compound, space group, case, theory, remark, result
monoclinic ZrO2, P21/c, "nearest-neighbor H_i–Nb_Zr pair, charge +1, C1 symmetry, local vibrational mode: the 2nd highest of 2, a bend or wag of H across its bond to O", PBEsol at r2SCAN's lattice, -, harmonic vibrational frequency 910 cm-1
wurtzite AlN, -, "nearest-neighbor H_i–Hf_Al pair, charge -1, C1 symmetry, local vibrational mode: the 3rd highest of 3", HSE06 at r2SCAN's lattice, -, harmonic vibrational frequency 1275 cm-1
α-cristobalite SiO2(101) with 4.9 single silanols per nm², -, "band of the bend of OH bonded to Si (mixed with the Si-O stretch of OH bonded to Si; the 4th highest in wavenumber of 4 such; one mode per cell) at the reacting site after the step O-H* + Si(nPr)(OMe)3 → O-Si(nPr)(OMe)2* + MeOH, 1.6 nm² cell", r2SCAN+rVV10, such values missed their lab check in r2SCAN+rVV10; the product may have lower forms, harmonic frequency 891 cm-1
amorphous InGaZnO4 with a surface OH density of 6.9 nm⁻², -, "band of the wag of SiH2 bonded to N and O (mixed with the scissor of SiH2 bonded to N and O; one mode per cell) at the reacting site before the step O-H* + O-SiH2(NEt2)* → (O)2SiH2* + HNEt2 (earlier: SiH2(NEt2)2 binds at O-H and loses NEt2 as HNEt2), 1.2 nm² supercell", rev-vdW-DF2, "such values missed their lab check in r2SCAN+rVV10; one small patch, and a learned potential made the glass", harmonic frequency 925 cm-1
β-Si3N4(0001) covered with NH2 (6.0 nm⁻²) and NH (6.0 nm⁻²), -, "band of the Si-N stretch of NH2 bonded to Hf and Si (4 modes per cell) at the reacting site before the step N-H* + N-HfCl3* → (N)2HfCl2* + HCl (earlier: HfCl4 binds at N-H and loses Cl as HCl), 1.5 nm² supercell", r2SCAN+rVV10, such values missed their lab check in r2SCAN+rVV10, intensity-weighted ⟨ν̃_harm⟩ 801 cm-1; harmonic frequency ω of the deuterated analog (D for H) 785 cm-1
(2×1)-reconstructed Si(100) surface with each dimer atom capped by a single H, -, "band of the skeletal bend at Si bonded to C, two O and Si (the 2nd highest in wavenumber of 3 such; one mode per cell) at the reacting site after the step Si-H* + SiPh(OMe)3 → Si-SiPh(OMe)2* + MeOH, 1.2 nm² supercell", r2SCAN+rVV10, the product may have lower forms, harmonic frequency 437 cm-1; harmonic frequency ω of the deuterated analog (D for H) 428 cm-1
cubic AlAs, -, "nearest-neighbor H_i–C_As pair, charge -2, C2v symmetry, local vibrational mode: the 3rd highest of 14, a bend or wag of H across its bonds to Al and Al", PBEsol at r2SCAN's lattice, -, harmonic frequency calculated in the 64-atom host supercell with one k-point 756 cm-1
"hydroxylated monoclinic HfO2(-111), with 2.3 terminal OH and 2.3 bridging OH per nm²", -, "band of the W-F stretch of F bonded to Hf and W (mixed with the Hf-F stretch of F bonded to Hf and W; skeletal bend at W bonded to five F and two O; one mode per cell) at the reacting site after the step O-H* + WF6 → O-WF5* + HF, 1.3 nm² cell", r2SCAN+rVV10, "such values missed their lab check in r2SCAN+rVV10; other bonds also changed, which the equation doesn't show; the product may have lower forms", harmonic frequency 403 cm-1; harmonic frequency ω of the deuterated analog (D for H) 402 cm-1